First-principles data

| Formula | System | Method | Remark | Result |
|---|---|---|---|---|
| gas-phase dissociation HfMeCl3 → HfCl3 + CH3 | - | r2SCAN-D4//ωB97X-D3(BJ) | not checked against measurements | BDE at 0 K 3.20 eV |
| bare TiSi2 (001) substrate (C54 phase) | surface Si atom (bonded to Si and 4 Ti, and to Ta of the adsorbate; level with the adsorbate-free surface's top heavy atom; one of 2 alike) beside reacted Ta(NtBu)(NEt2)3 (split into C12H29N3Ta (on Si and Ti) and C4H10N (on Si and Ti)), areal coverage of 0.64 per square nanometer | r2SCAN+rVV10 | the thin slab distorts; the surface is metastable, as it has a lower form; other products may be lower | Si-Si bond distance 2.49 Å; d_min(Si–Ti) 2.58 Å; distance from Si to its farthest bonded Ti neighbor 2.81 Å; r(Si_surf–Ta_ads) 2.72 Å |
| amorphous Si3N4 with 4.3 NH2 and 4.3 NH per nm² | reaction N-H* + Ru(dmpd)2 → N-Ru(dmpd)* + Hdmpd (Ru(dmpd)2 = bis(2,4-dimethylpentadienyl)ruthenium), 1.16 nm² cell, gas at 10 Pa | transition-state theory on r2SCAN+rVV10 | this method missed its lab check on sticking probabilities; its edge-sharing tetrahedra may be unusually reactive; one patch of a glass that a learned potential made; the slab has a lower form | log10 of the net rate per site in s⁻¹ at 150 °C, ignoring competing reactions -9.2; log10 of the net rate per site in s⁻¹ at 250 °C, ignoring competing reactions -6.3; log10 of the net rate per site in s⁻¹ at 350 °C, ignoring competing reactions -4.6; log10 of the net rate per site in s⁻¹ at 450 °C, ignoring competing reactions -4.0 |
| the reaction CH3C(C)O* → CH3CO* + C* on Co(0001) | - | RPBE//rev-vdW-DF2 | - | activation energy (Ea) relative to the adsorbed reactant state 0.94 eV |
| 4H-SiC | complex formed by antisite Si on the C sublattice and an interstitial O atom (Si(C)–O(i)), 4H polytype, charge +2, C1 symmetry, atom: the defect's O, with 3 Si as neighbours | r²SCAN | - | on-site IFC along the stiffest principal axis (rest of the lattice fixed) 32.8 eV/Å²; self-force constant along the middle principal axis with the rest of the lattice frozen 21.7 eV/Å²; on-site force constant along the softest direction (all other atoms fixed) 6.28 eV/Å² |
| hydroxylated m-ZrO2(001) (7.5 bridging OH nm⁻²) | reaction O-H* + Zr(NEtMe)4 → O-Zr(NEtMe)3* + HNEtMe (first ligand exchange), 1.07 nm² surface cell | rev-vdW-DF2//r2SCAN+rVV10 | r2SCAN+rVV10 missed its lab check on barriers; crowded by its periodic images | activation energy with respect to the adsorbed reactant 0.02 eV; ΔE‡ measured from the infinitely separated reactants -1.81 eV; energy barrier of the reverse surface reaction, from adsorbed products 0.29 eV |
| wz-GaN with a cation-site Y concentration of 8.33% | (0001) film, +2% biaxial strain, one Ga44Y4N48 SQS, single-domain | r2SCAN+rVV10 | - | e33^clamped-ion -0.78 C m⁻²; ion-relaxation contribution to e33 2.19 C m⁻²; clamped-ion elastic constant C33 398 GPa |
| amorphous mixed oxide of indium, gallium and zinc in the atomic proportions 5:1:3 | Ga atom (bonded to 4 O; 3.78 Å from the defect) at an O vacancy holding one H (charge +1; as H on metal; the missing O was bonded to 3 In and 1 Zn; nearest metals Zn at 1.8 Å, In at 2.2 Å, In at 2.3 Å, In at 2.5 Å and In at 3.6 Å) | HSE06 on r2SCAN geometries | such values missed their lab check; a learned potential made the glass | ⁷¹Ga quadrupolar coupling constant C_Q 15.6 MHz |